Q: What does ωB97M-V//ωB97X-D3(BJ) give for the gas-phase dissociative electron attachment e⁻ + GeCl3 → GeCl2 + Cl⁻ (remark: not checked against measurements)?
A: The thermochemical threshold energy at 0 K is -1.70 eV.

Task: estimate the r2SCAN-D4//ωB97X-D3(BJ) result for the gas-phase ion-pair formation e⁻ + C3H8 → iPr⁺ + H⁻ + e⁻ (parent molecule: propane) (remark: not checked against measurements).
Answer: thermochemical threshold energy at 0 K 10.63 eV

Q: What does B2GP-PLYP-D3(BJ)//ωB97X-D3(BJ) give for the gas-phase dissociative electron attachment e⁻ + In(OAc)3 → In(OAc)2⁻ + OAc (remark: not checked against measurements)?
A: The thermochemical threshold energy at 0 K is 1.45 eV.

Task: estimate the B2GP-PLYP-D3(BJ)//ωB97X-D3(BJ) result for the gas-phase EI fragmentation pathway HfCl3(NiPr2) + e⁻ → [HfCl3]⁺ + NiPr2 + 2e⁻ (remark: not checked against measurements).
Answer: thermochemical threshold energy at 0 K 12.24 eV

Task: estimate the PBE0-D3(BJ)//ωB97X-D3(BJ) result for the gas-phase dissociative electron attachment e⁻ + SiH3(OH) → SiH3 + OH⁻ (remark: not checked against measurements).
Answer: thermochemical threshold energy at 0 K 3.43 eV

Q: What does r2SCAN-D4//ωB97X-D3(BJ) give for the gas-phase dissociative electron attachment e⁻ + MoO(OMe) → Mo(OMe) + O⁻ (remark: not checked against measurements)?
A: The thermochemical threshold energy at 0 K is 5.29 eV.

Task: estimate the B2GP-PLYP-D3(BJ)//ωB97X-D3(BJ) result for the reaction CHF2I(g) + e⁻ → CHFI⁻(g) + F(g) (remark: not checked against measurements).
Answer: thermochemical threshold energy at 0 K 3.40 eV

Q: What does PBE0-D3(BJ)//ωB97X-D3(BJ) give for the gas-phase dissociative ionization e⁻ + YCl2(SMe) → YCl2 + SMe⁺ + 2 e⁻ (remark: not checked against measurements)?
A: The thermochemical threshold energy at 0 K is 12.80 eV.

Task: estimate the r2SCAN-D4//ωB97X-D3(BJ) result for dissociative electron attachment to gas-phase CH3CF=CH2 giving F⁻ + CH3CCH2 (parent molecule: 2-fluoropropene) (remark: not checked against measurements).
Answer: thermochemical threshold energy at 0 K 1.89 eV

Task: estimate the B2GP-PLYP-D3(BJ)//ωB97X-D3(BJ) result for the gas-phase dissociative electron attachment e⁻ + HfCpCl2 → HfCl2⁻ + Cp (remark: not checked against measurements).
Answer: thermochemical threshold energy at 0 K 3.45 eV

Task: estimate the r2SCAN-D4//ωB97X-D3(BJ) result for the reaction SiF3Cl(g) + e⁻ → SiF2Cl⁻(g) + F(g) (remark: not checked against measurements).
Answer: thermochemical threshold energy at 0 K 4.32 eV

Q: What does ωB97M-V//ωB97X-D3(BJ) give for the gas-phase dissociative electron attachment e⁻ + GeH(vinyl) → GeH⁻ + C2H3 (remark: not checked against measurements)?
A: The thermochemical threshold energy at 0 K is 2.08 eV.

Task: estimate the ωB97M-V//ωB97X-D3(BJ) result for the gas-phase dissociative electron attachment e⁻ + HCOOMe → OCH3 + HCO⁻ (parent molecule: methyl formate) (remark: not checked against measurements).
Answer: thermochemical threshold energy at 0 K 3.85 eV

Task: estimate the PBE0-D3(BJ)//ωB97X-D3(BJ) result for the gas-phase dissociative ionization e⁻ + C6H5Br → Ph⁺ + Br + 2 e⁻ (parent molecule: bromobenzene).
Answer: thermochemical threshold energy at 0 K 11.73 eV

Task: estimate the ωB97M-V//ωB97X-D3(BJ) result for the gas-phase dissociative ionization e⁻ + GaMe2(nBu) → GaMe(nBu) + CH3⁺ + 2 e⁻ (remark: not checked against measurements).
Answer: thermochemical threshold energy at 0 K 12.98 eV

Task: estimate the B2GP-PLYP-D3(BJ)//ωB97X-D3(BJ) result for the gas-phase dissociative electron attachment e⁻ + TiMeF3 → TiMeF2⁻ + F (remark: not checked against measurements; a ground state's spin is unsure).
Answer: thermochemical threshold energy at 0 K 5.22 eV

Q: What does r2SCAN-D4//ωB97X-D3(BJ) give for the gas-phase ion-pair formation e⁻ + Hacac → CH3C(OH)CHCO⁺ + CH3⁻ + e⁻ (parent molecule: acetylacetone (enol)) (remark: not checked against measurements)?
A: The thermochemical threshold energy at 0 K is 9.98 eV.

Q: What does r2SCAN-D4//ωB97X-D3(BJ) give for the gas-phase electron-impact dissociative ionization e + RuF4 → RuF3⁺ + F + 2e (remark: not checked against measurements; a ground state's spin is unsure)?
A: The thermochemical threshold energy at 0 K is 14.31 eV.

Task: estimate the PBE0-D3(BJ)//ωB97X-D3(BJ) result for the gas-phase dissociative ionization e⁻ + Hf(NHMe)(OMe)3 → Hf(OMe)3⁺ + NHMe + 2 e⁻ (remark: not checked against measurements).
Answer: thermochemical threshold energy at 0 K 9.97 eV

Q: What does ωB97M-V//ωB97X-D3(BJ) give for the dipolar dissociation (DD) channel e⁻ + IrOBr2 → Br⁻ + [IrOBr]⁺ + e⁻ (gas phase) (remark: not checked against measurements)?
A: The thermochemical threshold energy at 0 K is 9.10 eV.

Task: estimate the ωB97M-V//ωB97X-D3(BJ) result for the gas-phase dissociative ionization e⁻ + BBrI → BI + Br⁺ + 2 e⁻ (remark: not checked against measurements).
Answer: thermochemical threshold energy at 0 K 14.52 eV

Task: estimate the B2GP-PLYP-D3(BJ)//ωB97X-D3(BJ) result for the gas-phase ion-pair formation e⁻ + HfCl3(Me-amd) → HfCl2(Me-amd)⁺ + Cl⁻ + e⁻ (Me-amd: N,N'-dimethylacetamidinato) (remark: not checked against measurements).
Answer: thermochemical threshold energy at 0 K 7.12 eV

Task: estimate the r2SCAN-D4//ωB97X-D3(BJ) result for the gas-phase ion-pair formation e⁻ + GaHEt → GaH⁻ + C2H5⁺ + e⁻ (remark: not checked against measurements).
Answer: thermochemical threshold energy at 0 K 9.27 eV

Q: What does PBE0-D3(BJ)//ωB97X-D3(BJ) give for the gas-phase dissociative electron attachment e⁻ + InMe(NHMe) → In(NHMe) + CH3⁻ (remark: not checked against measurements)?
A: The thermochemical threshold energy at 0 K is 0.91 eV.